Calculations on Ca2P2Se6 (space group P21/c, no. 14) with DFT-r2SCAN yield a lattice thermal conductivity along a at 300 K by the Boltzmann equation in r2SCAN of 0.96 W/(m K), a lattice thermal conductivity along b at 300 K by the Boltzmann equation in r2SCAN of 0.99 W/(m K), a lattice thermal conductivity along c at 300 K by the Boltzmann equation in r2SCAN of 0.90 W/(m K), a free path beyond which half of the heat is carried at 300 K by the Boltzmann equation in r2SCAN of 18.8 nm, a mean lattice thermal conductivity with one isotope of each element at 300 K by the Boltzmann equation in r2SCAN of 0.92 W/(m K) and a share of the heat-carrying phonons' scattering that is by four-phonon collisions at 300 K by the Boltzmann equation in r2SCAN of 13.3 %.
Calculations on AgGaTeS (space group Cc) with r2SCAN+rVV10 yield a lattice thermal conductivity along a at 300 K by the Boltzmann equation in r2SCAN of 0.88 W/(m K), a lattice thermal conductivity along b at 300 K by the Boltzmann equation in r2SCAN of 0.83 W/(m K), a lattice thermal conductivity along c at 300 K by the Boltzmann equation in r2SCAN of 1.08 W/(m K), a free path beyond which half of the heat is carried at 300 K by the Boltzmann equation in r2SCAN of 15.8 nm, a mean lattice thermal conductivity with one isotope of each element at 300 K by the Boltzmann equation in r2SCAN of 0.91 W/(m K) and a share of the heat-carrying phonons' scattering that is by four-phonon collisions at 300 K by the Boltzmann equation in r2SCAN of 24.6 %.
Calculations on CuNiF6 (space group R-3, no. 148) with DFT-r2SCAN (remark: without scattering by electrons or spins) yield a lattice thermal conductivity along a at 300 K by the Boltzmann equation in r2SCAN of 4.85 W/(m K), a lattice thermal conductivity along b at 300 K by the Boltzmann equation in r2SCAN of 4.68 W/(m K), a lattice thermal conductivity along c at 300 K by the Boltzmann equation in r2SCAN of 6.16 W/(m K), a mean lattice thermal conductivity with one isotope of each element at 300 K by the Boltzmann equation in r2SCAN of 5.48 W/(m K) and a lattice thermal conductivity in its best direction at 300 K by the Boltzmann equation in r2SCAN of 6.88 W/(m K).
With r2SCAN+rVV10, we obtain for HfGeTe3 (space group Pnma) a lattice thermal conductivity along a at 300 K by the Boltzmann equation in r2SCAN of 0.50 W/(m K), a lattice thermal conductivity along b at 300 K by the Boltzmann equation in r2SCAN of 3.58 W/(m K), a lattice thermal conductivity along c at 300 K by the Boltzmann equation in r2SCAN of 0.43 W/(m K), a free path beyond which half of the heat is carried at 300 K by the Boltzmann equation in r2SCAN of 15.4 nm, a mean lattice thermal conductivity with one isotope of each element at 300 K by the Boltzmann equation in r2SCAN of 1.52 W/(m K) and a share of the heat-carrying phonons' scattering that is by four-phonon collisions at 300 K by the Boltzmann equation in r2SCAN of 9.1 %.
Calculations on Cd2Ge2AsP3 (space group C2, no. 5) with DFT-r2SCAN yield a lattice thermal conductivity along a at 300 K by the Boltzmann equation in r2SCAN of 10.45 W/(m K), a lattice thermal conductivity along b at 300 K by the Boltzmann equation in r2SCAN of 9.90 W/(m K), a lattice thermal conductivity along c at 300 K by the Boltzmann equation in r2SCAN of 11.10 W/(m K), a free path beyond which half of the heat is carried at 300 K by the Boltzmann equation in r2SCAN of 308.7 nm, a mean lattice thermal conductivity with one isotope of each element at 300 K by the Boltzmann equation in r2SCAN of 10.80 W/(m K) and a share of the heat-carrying phonons' scattering that is by four-phonon collisions at 300 K by the Boltzmann equation in r2SCAN of 10.8 %.
Calculations on ilmenite-type zinc metatitanate with r2SCAN+rVV10 yield a lattice thermal conductivity along a at 300 K by the Boltzmann equation in r2SCAN of 7.18 W/(m K), a lattice thermal conductivity along b at 300 K by the Boltzmann equation in r2SCAN of 7.18 W/(m K), a lattice thermal conductivity along c at 300 K by the Boltzmann equation in r2SCAN of 6.05 W/(m K), a free path beyond which half of the heat is carried at 300 K by the Boltzmann equation in r2SCAN of 38.0 nm, a mean lattice thermal conductivity with one isotope of each element at 300 K by the Boltzmann equation in r2SCAN of 6.87 W/(m K) and a share of the heat-carrying phonons' scattering that is by four-phonon collisions at 300 K by the Boltzmann equation in r2SCAN of 11.6 %.
Calculations on Mo2TeSe3 (space group P3m1) with r2SCAN+rVV10 yield a lattice thermal conductivity along a at 300 K by the Boltzmann equation in r2SCAN of 38.55 W/(m K), a lattice thermal conductivity along b at 300 K by the Boltzmann equation in r2SCAN of 38.55 W/(m K), a lattice thermal conductivity along c at 300 K by the Boltzmann equation in r2SCAN of 1.74 W/(m K), a free path beyond which half of the heat is carried at 300 K by the Boltzmann equation in r2SCAN of 110.2 nm, a mean lattice thermal conductivity with one isotope of each element at 300 K by the Boltzmann equation in r2SCAN of 28.38 W/(m K) and a share of the heat-carrying phonons' scattering that is by four-phonon collisions at 300 K by the Boltzmann equation in r2SCAN of 2.3 %.
With DFT-r2SCAN, we obtain for Ag2Al2TeS3 (space group C2, no. 5) a lattice thermal conductivity along a at 300 K by the Boltzmann equation in r2SCAN of 0.82 W/(m K), a lattice thermal conductivity along b at 300 K by the Boltzmann equation in r2SCAN of 0.72 W/(m K), a lattice thermal conductivity along c at 300 K by the Boltzmann equation in r2SCAN of 0.83 W/(m K), a free path beyond which half of the heat is carried at 300 K by the Boltzmann equation in r2SCAN of 9.1 nm, a mean lattice thermal conductivity with one isotope of each element at 300 K by the Boltzmann equation in r2SCAN of 0.78 W/(m K) and a share of the heat-carrying phonons' scattering that is by four-phonon collisions at 300 K by the Boltzmann equation in r2SCAN of 23.3 %.